Simulation summary

| Formula | Space group | Method | G-modulus [GPa] | Modulus of elasticity in tension [GPa] |
|---|---|---|---|---|
| Zr3RhO | Cmcm | r2SCAN+rVV10 | 78 | 202 |
| Ge1 Ta2 | Pnma, no. 62 | r2SCAN+rVV10 | 111 | 285 |
| Co1 Fe3 Nb2 | P6_3/mmc, no. 194 | r²SCAN | 80 | 206 |
| delafossite CuInO2 | R-3m | r²SCAN | 40 | 109 |